## YTeI (Pmmn)
hybrid DFT (HSE06) results
calculated minimum vertical gap between the valence and conduction bands: 2.09 eV